[the RPA on the spins' coupling (on r²SCAN+U's orbitals)] spinel CoFe2O4: RPA ferromagnetic stabilization energy = -86 meV per magnetic atom, RPA cation–anion–cation exchange constant = -10.7 meV
[the RPA on the spins' coupling (on r²SCAN+U's orbitals)] Ba3NiTa2O9 (P-3m1): RPA ferromagnetic stabilization energy = -1 meV per magnetic atom
[the RPA on the spins' coupling (on r²SCAN+U's orbitals)] UMoO5 (Pcca): RPA ferromagnetic stabilization energy = -3 meV per magnetic atom
[the RPA on the spins' coupling (on r²SCAN+U's orbitals)] CuC2H3PO3·H2O (P2_1/c) (remark: too small to rank the orders): RPA ferromagnetic stabilization energy = 0.0 meV per magnetic atom
[the RPA on the spins' coupling (on r²SCAN+U's orbitals)] CuFeO3 (R-3): RPA ferromagnetic stabilization energy = -260 meV per magnetic atom
[the RPA on the spins' coupling (on r²SCAN+U's orbitals)] α-MnB2O4: RPA ferromagnetic stabilization energy = -6 meV per magnetic atom
[the RPA on the spins' coupling (on r²SCAN+U's orbitals)] tusionite (MnSn(BO3)2) (remark: too small to rank the orders): RPA ferromagnetic stabilization energy = 0.0 meV per magnetic atom
[the RPA on the spins' coupling (on r²SCAN+U's orbitals)] RaCaFe4O7 (Cc): RPA ferromagnetic stabilization energy = -141 meV per magnetic atom
[the RPA on the spins' coupling (on r²SCAN+U's orbitals)] Mg3NiO4 (Pm-3m): RPA ferromagnetic stabilization energy = -135 meV per magnetic atom, RPA cation–anion–cation exchange constant = -22.5 meV
[the RPA on the spins' coupling (on r²SCAN+U's orbitals)] Mn2ZrF8·6H2O (C2/c) (remark: too small to rank the orders): RPA ferromagnetic stabilization energy = -2 meV per magnetic atom
[the RPA on the spins' coupling (on r²SCAN+U's orbitals)] Gd3CuO6 (P-1): RPA ferromagnetic stabilization energy = -2 meV per magnetic atom
[the RPA on the spins' coupling (on r²SCAN+U's orbitals)] Sr6Co3RuO12 (R32), u: 5.0 (remark: too small to rank the orders): RPA ferromagnetic stabilization energy = -4 meV per magnetic atom
[RPA, on the try's structure] BiMo2O7(O3) (P21/m) (remark: too small to rank the orders): RPA ferromagnetic stabilization energy = 0.0 meV per magnetic atom
[the RPA on the spins' coupling (on r²SCAN+U's orbitals)] MnP2O7 (P6_3/m) (remark: too small to rank the orders): RPA ferromagnetic stabilization energy = 1 meV per magnetic atom
[the RPA on the spins' coupling (on r²SCAN+U's orbitals)] Bi2FeGaO6 (P1): RPA ferromagnetic stabilization energy = -70 meV per magnetic atom, RPA cation–anion–cation exchange constant = -34.9 meV
[the RPA on the spins' coupling (on r²SCAN+U's orbitals)] Mn3Si2Se6 (P-31c): RPA ferromagnetic stabilization energy = -26 meV per magnetic atom
[the RPA on the spins' coupling (on r²SCAN+U's orbitals)] CrOF (Pmmn) (remark: too small to rank the orders): RPA ferromagnetic stabilization energy = -1 meV per magnetic atom
[the RPA on the spins' coupling (on r²SCAN+U's orbitals)] NaMnCrF6 (P321) (remark: too small to rank the orders): RPA ferromagnetic stabilization energy = -2 meV per magnetic atom
[the RPA on the spins' coupling (on r²SCAN+U's orbitals)] Sr2MnZrO6 (I4/m): RPA ferromagnetic stabilization energy = -13 meV per magnetic atom
[the RPA on the spins' coupling (on r²SCAN+U's orbitals)] K2PdF5 (P4/mmm), u: 1.5: RPA ferromagnetic stabilization energy = -191 meV per magnetic atom, RPA cation–anion–cation exchange constant = -95.3 meV
[the RPA on the spins' coupling (on r²SCAN+U's orbitals)] CaMoO3 (Pnma): RPA ferromagnetic stabilization energy = -136 meV per magnetic atom, RPA cation–anion–cation exchange constant = -22.7 meV
[the RPA on the spins' coupling (on r²SCAN+U's orbitals)] MoF3 (R-3c): RPA ferromagnetic stabilization energy = -28 meV per magnetic atom, RPA cation–anion–cation exchange constant = -4.6 meV
[the RPA on the spins' coupling (on r²SCAN+U's orbitals)] PbCuF6 (P-1) (remark: too small to rank the orders): RPA ferromagnetic stabilization energy = 0.0 meV per magnetic atom
[the RPA on the spins' coupling (on r²SCAN+U's orbitals)] SrMn4O8 (C2/m): RPA ferromagnetic stabilization energy = 0.0 meV per magnetic atom
[the RPA on the spins' coupling (on r²SCAN+U's orbitals)] BaLaZnRuO6 (P1): RPA ferromagnetic stabilization energy = -19 meV per magnetic atom
[the RPA on the spins' coupling (on r²SCAN+U's orbitals)] NaLa2RuO6 (P2_1/c): RPA ferromagnetic stabilization energy = -5 meV per magnetic atom
[the RPA on the spins' coupling (on r²SCAN+U's orbitals)] Ca3CoNb2O9 (P2_1/c) (remark: too small to rank the orders): RPA ferromagnetic stabilization energy = -1 meV per magnetic atom
[the RPA on the spins' coupling (on r²SCAN+U's orbitals)] MnGa2Se4 (I-4) (remark: too small to rank the orders): RPA ferromagnetic stabilization energy = 0.0 meV per magnetic atom
[the RPA on the spins' coupling (on r²SCAN+U's orbitals)] ZrV3O9 (Cc) (remark: too small to rank the orders): RPA ferromagnetic stabilization energy = 0.0 meV per magnetic atom
[the RPA on the spins' coupling (on r²SCAN+U's orbitals)] FeOBr (Pmmn): RPA ferromagnetic stabilization energy = -106 meV per magnetic atom
[the RPA on the spins' coupling (on r²SCAN+U's orbitals)] Li3VF6 (Pna21) (remark: too small to rank the orders): RPA ferromagnetic stabilization energy = 0.0 meV per magnetic atom
[the RPA on the spins' coupling (on r²SCAN+U's orbitals)] K4MnF6 (R-3c) (remark: too small to rank the orders): RPA ferromagnetic stabilization energy = 0.0 meV per magnetic atom